- PtTeCl2 [P-1], 2D sheet, 4 layers: r2SCAN+rVV10 ionization energy 7.04 eV